Calculated properties

alpha-tantalum hemicarbide by GGA-PBEsol (remark: without LO-TO splitting) → highest phonon wavenumber at q = 0 (without LO–TO splitting) 666 cm⁻¹